First-principles data

crystal  functional  remark  solute segregation energy from the preferred site in bulk ruthenium (negative for binding) [eV]
N migration along the hcp Ru (10-11)[1-210] symmetric tilt GB  DFT (r2SCAN)  this method missed its lab check  -0.69